Computed values

r2SCAN+D3(BJ) predicts that C6H11NO2 in P-1 (+1% uniaxial strain along [010]) (remark: doubtful: a label or description may not fit the structure that was computed) has an electron effective mass of 2.39 m0. DFT-LDA gives CaBi₂ZrO₆ in R3 an electron effective mass of 1.00 m0. r2SCAN meta-GGA gives LuScGa₂O₆ in P3̄ an electron effective mass of 0.39 m0. r2SCAN+D4 predicts that C₁₆H₃₀Si₂ in P1̄ (0.5 GPa) (remark: doubtful) has an electron effective mass of 6.29 m0. rev-vdW-DF2 gives α-HgS (under +4.5% shear between [11̄00] and [112̄0]) an electron effective mass of 0.77 m0. Experiment gives unstrained HgS (β, F-43m) an electron mass of 0.028 m_e. GGA-PBEsol gives Tl₂SnCl₆ in Fm3̄m (ε_biax = +0.75% in the (001) plane) an electron effective mass of 0.42 m0. r2SCAN meta-GGA gives Ag2HfSe3 in C2/m an electron effective mass of 1.88 m0. HSE06 hybrid DFT predicts that Cs₂LiYI₆ in Fm3̄m (+1% uniaxial strain parallel to [110]) has an electron effective mass of 0.93 m0. rVV10 predicts that C₅H₅NS₃ in P1̄ has an electron effective mass of 1.05 m0. GGA-PBEsol gives Sr₃AsClBr₂ in P4/mmm (ε_biax = -0.5% in the (001) plane) an electron effective mass of 0.37 m0. AM05 gives Sn5SiN8 in R-3m an electron effective mass of 0.13 m0. GGA-PBEsol predicts that HgCoC₄N₄Se₄ in I4̄ (ε_biax = +0.8% in the (001) plane) (remark: doubtful: it relaxed to a cell whose proportions differ from the given one's by over 8%) has an electron effective mass of 2.40 m0. PBEsol+D3 gives Mg₃Cd₃S₄Se₂ in P3m1 ((0001) biaxial strain, ε∥ = +3%, ε⊥ = 0) an electron effective mass of 0.16 m0. rSCAN gives LiBSe₂ in I4̄2d an electron effective mass of 0.41 m0. LAK predicts that Y₂TaNbN₄O₂ in Pm (remark: doubtful) has an electron effective mass of 1.16 m0. r2SCAN meta-GGA predicts that ScBr₂I in C2/m (ε_biax = -2.4% in the (001) plane) has an electron effective mass of 1.28 m0. DFT-LDA predicts that SnIBr₂ in C2/m has an electron effective mass of 0.80 m0. HSE06 hybrid DFT predicts that InAl4P4Sb in R3m (+1% biaxial strain in the (0001) plane) has an electron effective mass of 0.35 m0. r2SCAN meta-GGA predicts that RbCuF₆ in R3̄m (in the RbAgF₆ lattice) (remark: doubtful) has an electron effective mass of 3.60 m0. GGA-PBEsol predicts that Zn2Ga3AlO8 in R-3m has an electron effective mass of 0.26 m0. optB88-vdW gives CClN in I4mm (remark: doubtful) an electron effective mass of 1.28 m0. MS0 predicts that open-framework Si (Si24) (+1.6% uniaxial strain parallel to [001]) has an electron effective mass of 0.32 m0. As measured, unstrained Si (phase not stated) has an electron mass of 0.19 m_e (smallest effective mass). HSE06 hybrid DFT predicts that ZrTi3Pt4In2Sb2 in C2 (remark: doubtful) has an electron effective mass of 1.27 m0. DFT-LDA predicts that Ba₂In₂O₅ in P2₁/c has an electron effective mass of 0.39 m0. HSE06+D3 predicts that C₆H₄BBrO₂ in C2/c has an electron effective mass of 1.57 m0. r2SCAN meta-GGA predicts that Ga₄B₃N₆P in R3m (remark: doubtful) has an electron effective mass of 0.31 m0. r2SCAN meta-GGA predicts that scheelite-type PbWO4 in I41/a (+1% uniaxial strain along [001]) has an electron effective mass of 1.02 m0. r2SCAN meta-GGA gives Be₃HgS₄ in P4̄3m an electron effective mass of 0.22 m0. DFT-LDA gives C₃₂H₂₂O₂ in P2₁/c (remark: doubtful) an electron effective mass of 1.89 m0. HSE06+D3(BJ) predicts that C₈H₇SbO₂ in P2₁ has an electron effective mass of 1.86 m0. GGA-PBEsol gives chalcopyrite CdSnP₂ in I4̄2d (under +1.8% shear between [110] and [001]) an electron effective mass of 0.04 m0. As measured, unstrained CdSnP2 (chalcopyrite, I-42d) has an electron mass of 0.036 m_e (300 K). GGA-PBEsol gives monoclinic AlNbO₄ (+1.5% uniaxial strain parallel to [010]) (remark: doubtful) an electron effective mass of 1.27 m0.